Calculated properties

* monoclinic Fe$_2$HfYCGe$_2$ (Cm): r²SCAN shortest bond length from Y to its first coordination sphere 2.574 angstrom, maximum distance from Y to its first-shell neighbors 2.574 angstrom